First-principles data

| Compound | Theory | Remark | Result |
|---|---|---|---|
| P-4m2 AlInP2(001) [zincblende (100)] on Fm-3m Ar(100) | r²SCAN+rVV10 with HSE06 band edges | - | valence band offset ΔE_v (positive if lower in Ar) 5.69 eV; conduction band offset ΔE_c (positive if lower in Ar) -2.53 eV |
| R-3m TlBiS2(01-12) on I-42d MgGeP2(110) | r²SCAN+rVV10 with HSE06 band edges | - | valence band offset ΔE_v (positive if lower in MgGeP2) 0.319 eV; conduction band offset ΔE_c (positive if lower in MgGeP2) -1.37 eV |
| Pnma SrCaSi(001) on C2/m MgV2O6(001) | r²SCAN+rVV10 with HSE06 band edges | - | valence band offset ΔE_v (positive if lower in MgV2O6) 3.02 eV; conduction band offset ΔE_c (positive if lower in MgV2O6) -0.116 eV |
| LiF(100) deposited on BeO(10-10) | r²SCAN+rVV10 with HSE06 band edges | - | valence band offset ΔE_v (positive if lower in BeO) -1.89 eV; conduction band offset ΔE_c (positive if lower in BeO) 0.365 eV |
| Ba3As14(010) deposited on MgGeN2(100) | r²SCAN+rVV10 with HSE06 band edges | - | valence band offset ΔE_v (positive if lower in MgGeN2) 1.46 eV; conduction band offset ΔE_c (positive if lower in MgGeN2) -0.952 eV |
| CaCl2(010) deposited on trigonal SiO2(01-11) | r²SCAN+rVV10 with HSE06 band edges | - | valence band offset ΔE_v (positive if lower in SiO2) 1.74 eV; conduction band offset ΔE_c (positive if lower in SiO2) 0.924 eV |
| NaLuS2(0001) deposited on SnSe2(0001) | r²SCAN+rVV10 with HSE06 band edges | - | valence band offset ΔE_v (positive if lower in SnSe2) 0.839 eV; conduction band offset ΔE_c (positive if lower in SnSe2) 2.82 eV |
| AgInSe2(110) deposited on GaSb(110) | r²SCAN+rVV10 with HSE06 band edges | - | valence band offset ΔE_v (positive if lower in GaSb) -1.03 eV; conduction band offset ΔE_c (positive if lower in GaSb) -0.757 eV |
| CsBr(110) deposited on HfSiO4(100) | r²SCAN+rVV10 with HSE06 band edges | - | valence band offset ΔE_v (positive if lower in HfSiO4) 1.12 eV; conduction band offset ΔE_c (positive if lower in HfSiO4) -0.607 eV |
| RbPrSe2(0001) deposited on RbLaO2(0001) | r²SCAN+rVV10 with HSE06 band edges | 4f levels left out | valence band offset ΔE_v (positive if lower in RbLaO2) 0.710 eV; conduction band offset ΔE_c (positive if lower in RbLaO2) -1.52 eV |
| Si2N2O(110) deposited on Sr3SiO(010) | r²SCAN+rVV10 with HSE06 band edges | - | valence band offset ΔE_v (positive if lower in Sr3SiO) -2.57 eV; conduction band offset ΔE_c (positive if lower in Sr3SiO) 3.39 eV |
| F-43m CdSe(110) on F-43m BAs(110) | r²SCAN+rVV10 with HSE06 band edges | - | valence band offset ΔE_v (positive if lower in BAs) -1.22 eV; conduction band offset ΔE_c (positive if lower in BAs) -1.59 eV |
| Na2PtO2(001) deposited on YScO3(100) | r²SCAN+rVV10 with HSE06 band edges | - | valence band offset ΔE_v (positive if lower in YScO3) 1.78 eV; conduction band offset ΔE_c (positive if lower in YScO3) -1.33 eV |
| ZnAl2O4(111) deposited on ScAlN2(100) [wurtzite (11-20)] | r²SCAN+rVV10 with HSE06 band edges | - | valence band offset ΔE_v (positive if lower in ScAlN2) -2.44 eV; conduction band offset ΔE_c (positive if lower in ScAlN2) -0.613 eV |
| MgF2(110) deposited on Zn2SnO4(100) [spinel (110)], fit 2 | r²SCAN+rVV10 with HSE06 band edges | - | valence band offset ΔE_v (positive if lower in Zn2SnO4) -3.86 eV; conduction band offset ΔE_c (positive if lower in Zn2SnO4) 2.96 eV |
| Bi2TeO5(100) deposited on rhombohedral MoS2(0001) | r²SCAN+rVV10 with HSE06 band edges | - | valence band offset ΔE_v (positive if lower in MoS2) -0.473 eV; conduction band offset ΔE_c (positive if lower in MoS2) 1.20 eV |
| P63/mmc MoS2(0001) on R-3c IrF3(01-12) | r²SCAN+rVV10 with HSE06 band edges | - | valence band offset ΔE_v (positive if lower in IrF3) 1.40 eV; conduction band offset ΔE_c (positive if lower in IrF3) -0.382 eV |
| InN(10-10) deposited on Cu2HgGeS4(001) | r²SCAN+rVV10 with HSE06 band edges | - | valence band offset ΔE_v (positive if lower in Cu2HgGeS4) -0.312 eV; conduction band offset ΔE_c (positive if lower in Cu2HgGeS4) -0.711 eV |
| Pnma ScAlO3(001) on Fm-3m Cs2SnCl6(110) | r²SCAN+rVV10 with HSE06 band edges | - | valence band offset ΔE_v (positive if lower in Cs2SnCl6) 1.05 eV; conduction band offset ΔE_c (positive if lower in Cs2SnCl6) 3.67 eV |
| Ca3SnO(110) deposited on BeS(110) | r²SCAN+rVV10 with HSE06 band edges | - | valence band offset ΔE_v (positive if lower in BeS) 4.00 eV; conduction band offset ΔE_c (positive if lower in BeS) 0.165 eV |
| P63mc GaN(10-10) on Pna21 MgSiN2(100) | r²SCAN+rVV10 with HSE06 band edges | - | valence band offset ΔE_v (positive if lower in MgSiN2) 0.689 eV; conduction band offset ΔE_c (positive if lower in MgSiN2) -1.70 eV |
| TiPtGe(100) deposited on SrS(100) | r²SCAN+rVV10 with HSE06 band edges | - | valence band offset ΔE_v (positive if lower in SrS) 2.66 eV; conduction band offset ΔE_c (positive if lower in SrS) 0.744 eV |
| RuGe(100) deposited on cubic C(100) | r²SCAN+rVV10 with HSE06 band edges | - | valence band offset ΔE_v (positive if lower in C) 0.942 eV; conduction band offset ΔE_c (positive if lower in C) -3.81 eV |
| KBr(100) deposited on Ge(100) | r²SCAN+rVV10 with HSE06 band edges | - | valence band offset ΔE_v (positive if lower in Ge) -3.20 eV; conduction band offset ΔE_c (positive if lower in Ge) 1.65 eV |
| NaErS2(10-14) deposited on SrTiO3(100) | r²SCAN+rVV10 with HSE06 band edges | 4f levels left out | valence band offset ΔE_v (positive if lower in SrTiO3) 1.76 eV; conduction band offset ΔE_c (positive if lower in SrTiO3) 1.56 eV |
| tetragonal BaTiO3(100) deposited on YOF(0001) | r²SCAN+rVV10 with HSE06 band edges | - | valence band offset ΔE_v (positive if lower in YOF) 0.369 eV; conduction band offset ΔE_c (positive if lower in YOF) -3.01 eV |
| OsSi(100) deposited on CaO(100) | r²SCAN+rVV10 with HSE06 band edges | - | valence band offset ΔE_v (positive if lower in CaO) 3.62 eV; conduction band offset ΔE_c (positive if lower in CaO) -0.901 eV |
| LiCoO2(10-14) deposited on MgAl2O4(100) | r²SCAN+rVV10 with HSE06 band edges | - | valence band offset ΔE_v (positive if lower in MgAl2O4) 2.01 eV; conduction band offset ΔE_c (positive if lower in MgAl2O4) -1.01 eV |
| P4/nmm PrSF(001) on P63/mmc WSe2(0001) | r²SCAN+rVV10 with HSE06 band edges | 4f levels left out | valence band offset ΔE_v (positive if lower in WSe2) -1.77 eV; conduction band offset ΔE_c (positive if lower in WSe2) -1.10 eV |
| BaF2(111) deposited on Si(111) | r²SCAN+rVV10 with HSE06 band edges | - | valence band offset ΔE_v (positive if lower in Si) -6.17 eV; conduction band offset ΔE_c (positive if lower in Si) 1.55 eV |
| KTaO3(110) deposited on SrTiO3(110), fit 2 | r²SCAN+rVV10 with HSE06 band edges | - | valence band offset ΔE_v (positive if lower in SrTiO3) -0.257 eV; conduction band offset ΔE_c (positive if lower in SrTiO3) -0.162 eV |
| Pna21 MgGeN2(010) on F-43m GaAs(110) | r²SCAN+rVV10 with HSE06 band edges | - | valence band offset ΔE_v (positive if lower in GaAs) -1.91 eV; conduction band offset ΔE_c (positive if lower in GaAs) 0.945 eV |